First-principles data

We ran r2SCAN+rVV10 on H2O2 on GaN(0001) terminated by a 3:1 mix of NH2 and NH3 on the top Ga atoms (coverage 0.95 per nm², intact) (remark: the slab has an unscreened polarization field) and found that its shortest H···N hydrogen-bond distance (adsorbate O-H donor) is 1.70 Å, its maximum change in O–H bond length upon adsorption is 0.047 Å and its largest adsorption-induced change in O-O bond length is 0.004 Å.
When hexafluorobutadiene adsorbed on Si0.5Ge0.5(100), with OH on each dimer's Si and H on its Ge, on alternate sides of the row (coverage 0.82 per nm², intact) is calculated with r2SCAN+rVV10 (remark: one random arrangement of the alloy; at best metastable, as a reacted form is lower in r2SCAN+rVV10), the length of the shortest O-H···F H-bond, measured from the surface H atom to the acceptor is 2.09 Å and the maximum change in C–F bond length upon adsorption is 0.012 Å.
We ran r2SCAN+rVV10 on N2O adsorption on OH- and H-covered Ge(100)-2×1, one OH and one H per dimer, all OH on the same side of the row (coverage 0.78 per nm², intact) (remark: at best metastable, as a reacted form is lower in r2SCAN+rVV10) and found that its length of the shortest O-H···N H-bond, measured from the surface H atom to the acceptor is 2.12 Å, its maximum change in N–O bond length upon adsorption is -0.007 Å and its largest adsorption-induced change in N-N bond length is 0.001 Å.